- O vacancy close to the Ge(001)/GeO$_{2}$ interface, distance to interface 1 = 4.8 Å, in a-GeO$_{2}$, Ge coordination number 2: r²SCAN (remark: one site in one model; the same calculation in HSE06 missed its lab check) effective correlation energy U for defect charge q = 0 1.58 eV
- O vacancy near the interface of HfO2/SiO2 on Si(001) (model 2), in amorphous HfO$_{2}$, 3.1 Å away from interface 3, which is the second interface between SiO$_{2}$ and HfO$_{2}$, with 3 bonds to Hf: r²SCAN (remark: one site in one model; a nearby site is lower; a lower state of another sort isn't counted; includes a wider rearrangement of the stack; not converged with the cell's size; a lower structure may be missing; the same calculation in HSE06 missed its lab check) effective correlation energy U for defect charge q = +1 0.30 eV
- Ge vacancy near the Ge/Si(001) interface with the Ge pseudomorphic, 2.2 Å into the Ge from interface 1, at a site bonded to 4 Ge: HSE (remark: one site in one model; this method missed its lab check) effective correlation energy U for defect charge q = -1 0.25 eV
- Si occupying one C site near the interface between (0001)-oriented 4H-SiC and its Al$_{2}$O$_{3}$ overlayer, in 4H-SiC, 5.8 Å from interface 2 on the C face (000-1) facing Al$_{2}$O$_{3}$, bonded to 4 Si: r²SCAN (remark: one site in one model; the same calculation in HSE06 missed its lab check) effective correlation energy U for defect charge q = +1 0.41 eV